{"formula": "solid Hf(C5Me5)2H2", "case": "molecular crystal, s.g. P21212, 8 f.u. per primitive cell, hypothetical, zirconium-analogue packing", "xc": "rev-vdW-DF2", "average hafnium–carbon bond length [angstrom]": 2.496, "smallest intermolecular C–H separation [angstrom]": 2.61, "closest approach of carbon atoms in different molecules [angstrom]": 3.24, "closest approach of hydrogen atoms in different molecules [angstrom]": 2.22}